First-principles data

In2B2As3Sb (Fmm2) (at 1 GPa) was studied in r2SCAN meta-GGA, where its volume per atom equals 21.4 Å^3/atom.

Within r²SCAN-L, GaZnAg2Y4 (R-3m) is found to have an electronic density of states near the Fermi level (within about 0.2 eV) of 0.751 states/eV per atom.

Within DFT (PBEsol), La2FeRhGe4 (Amm2) is found to have a volume per atom of 19.4 Å^3/atom.

Within PET-OMat-S (machine-learned potential), Ag4Ni (I4/mmm) is found to have a G_VRH of 26.60 GPa, an E_Hill of 73.34 GPa, a c11 of 141.1 GPa, a c12 of 62.91 GPa, a c13 of 96.31 GPa and a c33 of 111.6 GPa.

Pt2HfS2Se4 (Cm) was studied in r²SCAN+rVV10 (remark: doubtful: it includes the strain energy of another functional's geometry), where its E_form equals -0.84 eV per atom.

Within r²SCAN+D3(BJ), HfVPt2Se8 (P2/m) (spins ferromagnetic) is found to have a net magnetization of 0.10 Bohr magnetons per atom.

MoNb (Pm-3m) was studied in optB88-vdW (remark: without LO-TO splitting), where its maximum zone-center phonon frequency (no LO-TO splitting) equals 245 cm-1.

CaCuTe2 (P4/mmm) was studied in TPSS, where its volume per atom equals 27.2 Å^3/atom.

Within OFR2, AlPd5 (Pmmn) is found to have an electronic density of states near the Fermi level (within about 0.4 eV) of 0.840 states/eV per atom.

BaVSSe2 (Amm2) (spins ferromagnetic) was studied in DFT (PBEsol), where its E_form equals -1.30 eV per atom.

ZrS (zirconium monosulfide) (P4/nmm) ((110) biaxial strain, ε = +3%) was studied in PET-MAD-S 1.6 (machine-learned potential), where its elastic strain energy equals 17.72 meV atom⁻¹ and its avg. in-plane stress (+ = tension) equals 4.536 GPa.

C2H4N4 (P21/c) was studied in r²SCAN+D3(BJ), where its calculated smallest valence-to-conduction band gap at the same k-point equals 5.254 eV.